Computed values

CaZrMn2Co2 (space group Imm2), (001) biaxial strain, ε = +2%; PBEsol; longest distance from Zr to its first shell of neighbours: 3.108 Å; strain normal to the (001) plane: -2.058 %
IrCo2Al (space group P4/mmm); PBE; net magnetic moment: 0.7 μB per atom